r²SCAN+rVV10 run on monoclinic Ra1 S2 Sn1 in No. 14 finished: electron occupation of the 5s subshell per tin atom = 1.7, occupied Sn 5s band center relative to the valence band maximum = -5.36 eV, electron occupation of the 5p subshell per tin atom = 2.0, electron occupation of the 3p subshell per sulfur atom = 5.0, occupied S 3p band center relative to the valence band maximum = -1.97 eV
r²SCAN+rVV10 run on monoclinic K1 Mn1 Sb1 Se3 in No. 11 finished: electron occupation of the 5p subshell per antimony atom = 2.4, electron occupation of the 4p subshell per selenium atom = 4.8, occupied Se 4p band center relative to the valence band maximum = -2.23 eV
r²SCAN+rVV10 run on monoclinic Ac1 Br6 Rb3 in No. 14 finished: electron occupation of the 4p subshell per rubidium atom = 6.0, occupied Rb 4p band center relative to the valence band maximum = -8.78 eV, electron occupation of the 6d subshell per actinium atom = 1.6, electron occupation of the 5f subshell per actinium atom = 0.4, occupied Ac 5f band center relative to the valence band maximum = -0.46 eV, electron occupation of the 4p subshell per bromine atom = 5.6
DFT (r2SCAN) run on monoclinic Ag1 Pd4 Sn1 in No. 12 finished: electron occupation of the 4d subshell per palladium atom = 9.4, occupied Pd 4d band centre relative to EF = -2.55 eV, electron occupation of the 4d subshell per silver atom = 9.8, occupied Ag 4d band centre relative to EF = -4.70 eV, electron occupation of the 5s subshell per tin atom = 1.4, occupied Sn 5s band centre relative to EF = -8.14 eV
DFT (r2SCAN) run on filled skutterudite BaIr4As12 finished: electron occupation of the 4p subshell per arsenic atom = 3.4, occupied As 4p band centre relative to EF = -4.95 eV
DFT (r2SCAN) run on orthorhombic Ba1 Mg1 in No. 74 finished: electron occupation of the 5p subshell per barium atom = 6.0, occupied Ba 5p band centre relative to EF = -14.40 eV
DFT (r2SCAN) run on orthorhombic Ga4 Pt1 Y1 in No. 63 finished: electron occupation of the 4p subshell per gallium atom = 2.1, occupied Ga 4p band centre relative to EF = -3.87 eV
DFT (r2SCAN) run on trigonal ordered ScMg0.5Zn1.5 in No. 164 finished: electron occupation of the 3d subshell per scandium atom = 2.3, occupied Sc 3d band centre relative to EF = -1.65 eV, electron occupation of the 3d subshell per zinc atom = 9.9, occupied Zn 3d band centre relative to EF = -7.42 eV
DFT (r2SCAN) run on trigonal C2 Cr1 Ga2 Mn3 in No. 156 finished: electron occupation of the 4p subshell per gallium atom = 2.3, occupied Ga 4p band centre relative to EF = -3.88 eV, electron occupation of the 2p subshell per carbon atom = 3.3, occupied C 2p band centre relative to EF = -5.17 eV
DFT (r2SCAN) run on monoclinic Fe1 Rh1 Sb6 in No. 12 finished: electron occupation of the 3d subshell per iron atom = 6.9, occupied Fe 3d band centre relative to EF = -1.88 eV, electron occupation of the 4d subshell per rhodium atom = 8.4, occupied Rh 4d band centre relative to EF = -2.84 eV, electron occupation of the 5s subshell per antimony atom = 1.7, occupied Sb 5s band centre relative to EF = -9.28 eV
DFT (r2SCAN) run on tetragonal Al2 Cu1 Pd1 in No. 123 finished: electron occupation of the 4d subshell per palladium atom = 9.4, occupied Pd 4d band centre relative to EF = -4.37 eV, electron occupation of the 3d subshell per copper atom = 9.7, occupied Cu 3d band centre relative to EF = -4.22 eV, electron occupation of the 3p subshell per aluminum atom = 2.4, occupied Al 3p band centre relative to EF = -4.50 eV
DFT (r2SCAN) run on orthorhombic Ga7 Mn5 Zr1 in No. 44 finished: electron occupation of the 4p subshell per gallium atom = 2.3, occupied Ga 4p band centre relative to EF = -3.76 eV
DFT (r2SCAN) run on Fe7RhN2 in Fm-3m finished: electron occupation of the 3d subshell per iron atom = 6.6, occupied Fe 3d band centre relative to EF = -2.97 eV, electron occupation of the 4d subshell per rhodium atom = 8.5, occupied Rh 4d band centre relative to EF = -2.48 eV, electron occupation of the 2p subshell per nitrogen atom = 4.4, occupied N 2p band centre relative to EF = -6.71 eV
DFT (r2SCAN) run on orthorhombic Ba1 Pt1 Rh1 in No. 74 finished: electron occupation of the 5p subshell per barium atom = 5.9, occupied Ba 5p band centre relative to EF = -13.07 eV, electron occupation of the 4d subshell per rhodium atom = 8.6, occupied Rh 4d band centre relative to EF = -1.60 eV, electron occupation of the 5d subshell per platinum atom = 9.1, occupied Pt 5d band centre relative to EF = -2.91 eV
r²SCAN+rVV10 run on Sr5Ca5Bi6 in Amm2 finished: electron occupation of the 6s subshell per bismuth atom = 1.8, occupied Bi 6s band centre relative to EF = -10.92 eV, electron occupation of the 6p subshell per bismuth atom = 4.9, occupied Bi 6p band centre relative to EF = -2.39 eV
DFT (r2SCAN) run on tetragonal As2 Ce1 La1 O2 Zn2 in No. 99 finished: electron occupation of the 4p subshell per arsenic atom = 4.4, occupied As 4p band centre relative to EF = -3.56 eV, electron occupation of the 2p subshell per oxygen atom = 4.7, occupied O 2p band centre relative to EF = -4.93 eV
DFT (r2SCAN) run on hexagonal Ga2 Yb1 in No. 194 finished: electron occupation of the 5d subshell per ytterbium atom = 1.9, occupied Yb 5d band centre relative to EF = -3.82 eV, electron occupation of the 4f subshell per ytterbium atom = 13.7, occupied Yb 4f band centre relative to EF = -0.33 eV, electron occupation of the 4s subshell per gallium atom = 0.9, occupied Ga 4s band centre relative to EF = -7.01 eV
DFT (r2SCAN) run on monoclinic B1 Bi1 Ca1 F10 in No. 14 finished: electron occupation of the 6s subshell per bismuth atom = 0.9, occupied Bi 6s band center relative to the valence band maximum = -7.63 eV, electron occupation of the 6p subshell per bismuth atom = 0.8, occupied Bi 6p band center relative to the valence band maximum = -3.16 eV, electron occupation of the 2p subshell per boron atom = 0.8, occupied B 2p band center relative to the valence band maximum = -4.29 eV
r²SCAN+rVV10 run on monoclinic Br11 K1 Sn5 in No. 12 finished: electron occupation of the 3p subshell per potassium atom = 6.0, occupied K 3p band center relative to the valence band maximum = -13.74 eV, electron occupation of the 5s subshell per tin atom = 1.9, occupied Sn 5s band center relative to the valence band maximum = -5.12 eV, electron occupation of the 5p subshell per tin atom = 1.5, electron occupation of the 4p subshell per bromine atom = 5.4
DFT (r2SCAN) run on La2Cu3InGa4 in P-4m2 finished: electron occupation of the 4p subshell per gallium atom = 2.3, occupied Ga 4p band centre relative to EF = -2.52 eV
r²SCAN+rVV10 run on Cs3CdCl5 in I4/mcm finished: electron occupation of the 5p subshell per cesium atom = 6.0, occupied Cs 5p band center relative to the valence band maximum = -6.35 eV, electron occupation of the 4d subshell per cadmium atom = 10, occupied Cd 4d band center relative to the valence band maximum = -7.11 eV, electron occupation of the 3p subshell per chlorine atom = 5.7, occupied Cl 3p band center relative to the valence band maximum = -1.34 eV
r²SCAN+rVV10 run on K3Re2NCl10 in I4/mmm finished: electron occupation of the 3p subshell per chlorine atom = 5.4, occupied Cl 3p band center relative to the valence band maximum = -2.46 eV
DFT (r2SCAN) run on Tl2Ti3O7 in P21/m finished: electron occupation of the 2p subshell per oxygen atom = 4.9, occupied O 2p band center relative to the valence band maximum = -2.35 eV
DFT (r2SCAN) run on rhombohedral Ba2 Ir3 Mn1 O12 in No. 166 finished: electron occupation of the 5p subshell per barium atom = 5.9, occupied Ba 5p band centre relative to EF = -12.37 eV, electron occupation of the 3d subshell per manganese atom = 4.8, occupied Mn 3d band centre relative to EF = -3.69 eV, electron occupation of the 5d subshell per iridium atom = 6.2, occupied Ir 5d band centre relative to EF = -4.41 eV
r²SCAN+U run on monoclinic Co5 H4 O12 V2 in No. 12 finished: electron occupation of the 3d subshell per cobalt atom = 7.2, occupied Co 3d band center relative to the valence band maximum = -2.54 eV, electron occupation of the 3d subshell per vanadium atom = 2.9, occupied V 3d band center relative to the valence band maximum = -4.00 eV, electron occupation of the 2p subshell per oxygen atom = 5.0, occupied O 2p band center relative to the valence band maximum = -3.54 eV
r²SCAN+rVV10 run on triclinic C12H8MnN6O5 in No. 2 finished: electron occupation of the 3d subshell per manganese atom = 5.2, occupied Mn 3d band center relative to the valence band maximum = -1.58 eV, electron occupation of the 2p subshell per carbon atom = 2.3, occupied C 2p band center relative to the valence band maximum = -6.29 eV, electron occupation of the 2p subshell per oxygen atom = 4.8, occupied O 2p band center relative to the valence band maximum = -4.54 eV
DFT (r2SCAN) run on orthorhombic In2 Ir2 Rh1 Sn1 Y3 in No. 38 finished: electron occupation of the 5p subshell per tin atom = 2.7, occupied Sn 5p band centre relative to EF = -3.20 eV
DFT (r2SCAN) run on rhombohedral Ag1 Ir1 Pd2 Sc4 in No. 166 finished: electron occupation of the 3d subshell per scandium atom = 1.8, occupied Sc 3d band centre relative to EF = -2.42 eV, electron occupation of the 5d subshell per iridium atom = 8.1, occupied Ir 5d band centre relative to EF = -2.99 eV, electron occupation of the 4d subshell per palladium atom = 9.3, occupied Pd 4d band centre relative to EF = -3.63 eV
DFT (r2SCAN) run on tetragonal Ca2 Ge3 Mg1 Rh4 in No. 115 finished: electron occupation of the 4d subshell per rhodium atom = 8.6, occupied Rh 4d band centre relative to EF = -2.64 eV, electron occupation of the 4s subshell per germanium atom = 1.5, occupied Ge 4s band centre relative to EF = -9.29 eV, electron occupation of the 4p subshell per germanium atom = 3.0, occupied Ge 4p band centre relative to EF = -3.57 eV
DFT (r2SCAN) run on tetragonal La1 Mg2 Sr1 in No. 123 finished: electron occupation of the 5d subshell per lanthanum atom = 2.9, occupied La 5d band centre relative to EF = -1.13 eV, electron occupation of the 4f subshell per lanthanum atom = 0.1, occupied La 4f band centre relative to EF = -0.54 eV
DFT (r2SCAN) run on Ca3GaSi3 in Imm2 finished: electron occupation of the 4s subshell per gallium atom = 1.2, occupied Ga 4s band centre relative to EF = -7.57 eV, electron occupation of the 4p subshell per gallium atom = 2.7, occupied Ga 4p band centre relative to EF = -3.54 eV, electron occupation of the 3p subshell per silicon atom = 3.5, occupied Si 3p band centre relative to EF = -3.04 eV
r²SCAN+U run on triclinic F1 Mn1 O4 P1 in No. 2 finished: electron occupation of the 2p subshell per fluorine atom = 5.5, occupied F 2p band center relative to the valence band maximum = -4.52 eV